Computed values

Within SevenNet-0 (machine-learned potential), COSc6Zn2 (Fm-3m) (remark: doubtful: the cell and its end members may not have kept one structure) is found to have an alloy formation enthalpy from the Pm-3m parent compounds Sc3ZnO and Sc3ZnC of -39.13 meV/atom.